DFT results

## α-cristobalite SiO2(101) with 4.9 single silanols per nm², band of the symmetric N-C stretch of CH3 bonded to N (2 modes per cell) at the reacting site before the step O-Hf(C5H5)(NMe2)2* → O-HfH(C5H5)(NMe2)* + MeN=CH2 (earlier: HfCp(NMe2)3 binds at O-H and loses NMe2 as HNMe2), 1.6 nm² cell
rev-vdW-DF2 results
remark: such values missed their lab check in r2SCAN+rVV10
harmonic freq. (intensity-weighted avg.): 921 cm^-1